Simulation summary

Crystal  Space group  Case  Theory  Remark  Result
ZrCuGe  P63/mmc  -  SOGGA  -  calculated Eg 0.00 eV
orthorhombic Zr2Co2Cu  Immm  -  r²SCAN  -  D(E) averaged from about 0.2 eV below to about 0.2 eV above EF 0.852 states/eV per atom
orthorhombic PdSbAs  Pmn21  ε_biax = +0.8% in the (001) plane  SevenNet-0 (machine-learned potential)  doubtful: it relaxed to a cell whose proportions differ from the given one's by over 8%  E_strain 0.648 meV per atom; mean in-plane stress σ∥ (positive = tensile) 0.615 GPa
rock-salt SnAs  -  -  SCAN  -  D(E) averaged from about 0.2 eV below to about 0.2 eV above EF 0.294 states/eV per atom; average Fermi velocity 15.94 10⁵ m/s
cubic ScZrRuPt  F-43m  +2% equibiaxial strain in (001), other strain components zero  r²SCAN  -  lowest zone-centre optic mode frequency (negative when imaginary) 95.37 cm^-1
gamma-CsPbI3  -  ε_biax = -1% in the (001) plane  MACE-MPA-0 (machine-learned potential)  -  E_strain 0.524 meV per atom; mean in-plane stress σ∥ (positive = tensile) -0.175 GPa
tetragonal Ta8Al  I4/mmm  ε_biax = -0.5% in the (001) plane  r²SCAN  -  strain along the (001) plane normal 0.660 %
BaSr2Cu6Al3  C2/m  -  MACE-MPA-0 (machine-learned potential)  -  volume per atom 22.4 Å3/atom